Simulation summary

With HSE06, we obtain for NiAu3Al8 [Pm-3m] a bulk modulus B of 116 GPa.

Calculations on ordered Sr₀.₂₅Ca₀.₇₅S [Cmmm] with BEEF-vdW yield a bulk modulus B of 52 GPa.

Calculations on Al2NP [R3m] with vdW-DF2 yield a bulk modulus B of 101 GPa.

With MACE-MPA-0+D3(BJ) (machine-learned potential), we obtain for HfTiN₂Br₂ [P2/m] a bulk modulus B of 55 GPa.

Calculations on Nb₃Ru [Fm-3m] with PBEsol yield a bulk modulus B of 225 GPa.

With PET-MAD-S 1.6 (machine-learned potential), we obtain for Nb₃W₅ [Im-3m] a bulk modulus B of 185 GPa.

With LDA, we obtain for RbMgAgTe₂ [I-4m2] a bulk modulus B of 28 GPa.

Calculations on Y₅InN₆ [P2/m] with PET-MAD-S 1.6 (machine-learned potential) yield a bulk modulus B of 156 GPa.